## CuMg2GaS4 [I-42m, tetragonal], Co_Mg defect
r2SCAN with HSE06 band edges results
remark: further charges may be stable
full width at half maximum of the emission band at 300 K for hole capture at charge -1: 0.28 eV

## Cu3Au-type ScPt3(110), ScPt-terminated, with 2 Pt beneath and, on the other side, terminated by 2 Pt, with ScPt beneath
r²SCAN results
mean surface energy γ: 2.20 J m-2
mean direction-averaged surface stress (tensile positive): 1.0 N/m

## La4IrSe2S(001) [P2/m, monoclinic], terminated by half a layer of La, with La and IrS beneath and, on the other side, terminated by half a layer of La, with 2 Se beneath
r2SCAN+rVV10 results
mean surface energy γ: 1.28 J m-2
mean direction-averaged surface stress (tensile positive): -0.1 N/m

## Bi3AsTe6 [R3m, rhombohedral], V_Te defect, Wyckoff position 3a at (0, 0, 0.7), chemical potentials most favourable to the defect
r2SCAN+rVV10 with HSE06 band edges results
remark: further charges may be stable
defect formation energy ΔHD,q (q = +2, EF = EV): 0.41 eV
defect formation energy ΔHD,q (q = 0, EF = EV): 1.39 eV